DFT results

Task: estimate the HSE06 result for an O vacancy plus F close to the interface between monoclinic-phase HfO2(001) and amorphous SiO2 (0.5 Å into the monoclinic HfO2 from interface 2) (remark: one site in one model; includes a wider rearrangement of the stack; this method missed its lab check).
Answer: transition level above valence band of monoclinic HfO2 (+1/-1) 3.94 eV and transition level above valence band of monoclinic HfO2 (-1/-2) 5.36 eV